Computed values

defect complex V_O + 2 H near the heterointerface of an amorphous HfO2 film on amorphous SiO2, 5.5 Å into the a-SiO2 from interface 1 | DFT-r2SCAN (remark: one site in one model; one charge is only metastable; the passivant doesn't stay bonded at the defect; its depth differs with its charge; the same calculation in HSE06 missed its lab check) | E_t − E_v (+4/+2), a-HfO2 -0.14 eV | E_t − E_v (+3/+2), a-HfO2 -1.63 eV
oxygen vacancy (V_O) close to the interface between amorphous HfO2 and amorphous Al2O3, site in the amorphous HfO2 film, 1.9 Å off interface 1, CN = 3 (Hf) | DFT-r2SCAN (remark: one site in one model; a metastable level in HSE06; the same calculation in HSE06 missed its lab check) | E_t − E_v (+1/0), a-HfO2 3.24 eV